DFT results

Calculations on lead ferrotantalate (P4/mmm) with LDA (remark: not the ground state) yield a net magnetic moment μ of 0.38 μB per atom.

Calculations on RhIrMn3Te8 (Cm) (at 4 GPa) with LDA yield a calculated band gap Eg of 0.00 eV.